compound  symmetry  case  method  remark  ionization potential [eV]
monoclinic Dy2O3  C2/m  (100) surface, ending in O over Dy, from the bulk band edges  r2SCAN  4f levels left out  5.61